- Ti4Y2O9 (R3): DFT-PBEsol density 5.262 g/cc, average nearest-neighbor distance 2.009 Å, lattice parameter along the a axis 5.820 Å, unit-cell edge length c 16.57 Å, Ti-site bond distance averaged over the first neighbor shell 2.140 Å